Relaxed structures from a DFT study of CH3 adsorbed on Si-terminated MnP-type RhSi(011) (axes b < a < c) precovered with 8.8 CH3 per nm²

They can include metastable forms and reference structures, such as a clean host or a free molecule. Learned potentials proposed many of the starting structures, and made any amorphous part.

A slab (C14H42Rh48Si48), relaxed in rev-vdW-DF2 with the first 48 atoms held:
152
Lattice="13.2151 0 0 -5.5688 11.9845 0 0 0 22.5" pbc="T T F"
Si 12.645 1.027 6
Si 5.431 1.414 6
Si 7.949 4.023 6
Si 0.735 4.41 6
Si 3.253 7.019 6
Si 9.255 7.406 6
Si -1.443 10.016 6
Si 4.559 10.403 6
Rh 10.353 0.718 6.726
Rh 1.421 2.201 6.726
Rh 5.657 3.714 6.726
Rh 9.94 5.197 6.726
Rh 0.961 6.71 6.726
Rh 5.244 8.194 6.726
Rh -3.735 9.707 6.726
Rh 0.548 11.19 6.726
Rh 3.475 0.243 6.992
Rh 7.711 1.756 6.992
Rh -1.221 3.239 6.992
Rh 3.015 4.752 6.992
Rh 7.298 6.235 6.992
Rh -1.681 7.748 6.992
Rh 2.602 9.231 6.992
Rh 6.838 10.744 6.992
Si 3.701 2.543 7.718
Si 9.702 2.93 7.718
Si -0.995 5.539 7.718
Si 5.006 5.926 7.718
Si 7.524 8.535 7.718
Si 0.31 8.922 7.718
Si 2.828 11.531 7.718
Si -4.386 11.918 7.718
Si 0.161 2.173 8.795
Si 6.162 2.559 8.795
Si 8.68 5.169 8.795
Si 1.466 5.556 8.795
Si 3.984 8.165 8.795
Si -3.23 8.552 8.795
Si -0.712 11.161 8.795
Si 5.289 11.548 8.795
Rh 6.848 0.35 9.521
Rh 11.084 1.863 9.521
Rh 2.152 3.346 9.521
Rh 6.388 4.859 9.521
Rh -2.544 6.343 9.521
Rh 1.692 7.856 9.521
Rh 5.975 9.339 9.521
Rh -3.004 10.852 9.521
Rh 4.238 1.39 9.692
Rh -0.461 4.387 9.704
Rh -0.961 8.897 9.744
Rh 3.353 10.375 9.747
Rh 7.556 11.899 9.741
Rh 8.433 2.917 9.758
Rh 3.739 5.909 9.756
Rh 8.044 7.379 9.761
Si 1.954 1.071 10.437
Si 9.11 0.716 10.485
Si 4.408 3.703 10.481
Si 10.469 4.065 10.458
Si -0.278 6.697 10.479
Si 5.764 7.062 10.489
Si 8.24 9.706 10.485
Si 1.08 10.058 10.459
Si 6.911 3.796 11.637
Si 9.472 6.382 11.623
Si 2.251 6.806 11.629
Si 4.811 9.409 11.65
Si -2.433 9.804 11.649
Si 5.654 0.404 11.676
Si 11.623 0.814 11.67
Si 0.933 3.371 11.664
Rh 3.339 0.146 12.127
Rh -1.378 3.137 12.154
Rh 7.606 1.608 12.33
Rh 2.874 4.581 12.293
Rh 7.199 6.055 12.33
Rh -1.799 7.565 12.308
Rh 2.525 9.069 12.32
Rh 6.765 10.6 12.343
Rh 0.696 1.111 12.377
Rh 4.956 2.619 12.428
Rh 9.213 4.123 12.425
Rh 0.295 5.612 12.441
Rh 4.544 7.12 12.444
Rh 8.82 8.6 12.429
Rh -0.166 10.086 12.38
Rh 4.088 11.601 12.427
Si 9.933 1.944 13.276
Si 2.717 2.194 13.285
Si 5.122 4.922 13.309
Si -1.929 5.208 13.284
Si 0.475 7.933 13.282
Si 6.577 8.277 13.308
Si -4.113 10.945 13.251
Si 1.797 11.269 13.292
C 1.934 5.005 14.22
C 6.967 2.129 14.323
H 8.603 4.539 14.339
H 0.81 5.108 14.31
C 8.035 5.507 14.255
C -2.605 8.031 14.265
H -3.714 8.204 14.336
C 3.335 8.659 14.277
H 3.766 7.636 14.427
C 6.285 11.202 14.358
H 12.144 0.265 14.499
H 5.907 1.872 14.526
H 7.105 3.196 14.489
H 4.12 9.382 14.511
H 2.369 5.92 14.628
H 8.714 6.292 14.596
H -2.131 8.949 14.622
H 5.202 11.121 14.573
H 2.123 4.172 14.898
H 7.575 1.585 15.046
H 7.227 5.385 14.979
H -2.425 7.22 14.975
H 2.544 8.748 15.02
H 6.816 10.582 15.081
C -3.864 10.893 15.142
C 10.096 1.849 15.18
C 2.751 2.052 15.191
C 5.032 4.867 15.223
C -1.9 4.971 15.185
C 0.396 7.84 15.188
C 6.556 8.232 15.219
C 1.537 11.254 15.181
H -1.507 3.955 15.328
H 3.176 1.062 15.403
H -2.788 10.949 15.362
H 0.61 11.785 15.444
H 11.151 1.911 15.476
H 3.988 4.686 15.499
H -0.448 7.204 15.463
H 1.447 10.225 15.536
H 9.69 0.907 15.574
H 1.75 2.099 15.65
H 6.544 7.191 15.556
H 7.469 8.689 15.628
H 0.198 8.831 15.62
H -4.26 9.981 15.607
H -4.352 11.76 15.609
H 9.56 2.685 15.653
H 3.399 2.798 15.668
H 5.639 4.067 15.669
H 10.325 5.024 15.659
H -1.225 5.653 15.715
H 5.316 5.822 15.683
H 1.292 7.42 15.663
H 5.693 8.745 15.661
H 2.369 11.72 15.731
